Simulation summary

At the r²SCAN level, MgTaRu2 (space group #225) shows a formation energy of -0.39 eV per atom.